hexagonal SnZr<sub>2</sub> (P6<sub>3</sub>/mmc) was studied in optB88-vdW, where its ΔH<sub>f</sub> equals -0.48 eV/atom.
Within SevenNet-l3i5 (machine-learned potential), RuRh2Pt (I-4m2) is found to have a ΔH<sub>f</sub> of -0.01 eV/atom.
Within DFT-PBEsol, tetragonal F<sub>2</sub>OSe<sub>2</sub>Sr<sub>2</sub>Zn<sub>2</sub> (I4/mmm) is found to have a ΔH<sub>f</sub> of -2.17 eV/atom.
MgCu2GeTe4 (I-42m) was studied in DFT (r2SCAN), where its ΔH<sub>f</sub> equals -0.34 eV/atom.
Within GAM, rhombohedral BeHg<sub>3</sub>S<sub>3</sub>Te (R3m) (remark: doubtful: this method may have relaxed the cell to another structure than the given one) is found to have a ΔH<sub>f</sub> of -0.03 eV/atom.
AgCuSi (P-6m2) was studied in r²SCAN+D3(BJ), where its ΔH<sub>f</sub> equals 0.23 eV/atom.
TiPd2Zn3 (P4mm) was studied in hybrid DFT (HSE06), where its ΔH<sub>f</sub> equals -0.50 eV/atom.
Pb4SSe2Te (Pmm2) was studied in rev-vdW-DF2, where its ΔH<sub>f</sub> equals -0.58 eV/atom.
Within hybrid DFT (HSE06), Sc3HgGa2 (P4/mmm) is found to have a ΔH<sub>f</sub> of -0.60 eV/atom.
Within r²SCAN+SOC, hexagonal AuBaSi (P6<sub>3</sub>/mmc) is found to have a ΔH<sub>f</sub> of -0.69 eV/atom.
hexagonal AuBiIn (P6<sub>3</sub>mc) was studied in r²SCAN+rVV10, where its ΔH<sub>f</sub> equals -0.06 eV/atom.
hexagonal C<sub>2</sub>Nb<sub>4</sub>PSi (P-6m2) was studied in hybrid DFT (HSE06) (remark: doubtful: it includes the strain energy of another functional's geometry), where its ΔH<sub>f</sub> equals -0.82 eV/atom.